DFT results

Formula & Symmetry & Case & Functional & Electron work function [eV] \\
\hline
Hf$_{4}$CN$_{3}$ & R$\bar{3}$m & (01$\bar{1}$5) surface & r²SCAN & 3.1 \\
ErZrRu2 & Fm-3m & (211) surface & r2SCAN+U & 3.4 \\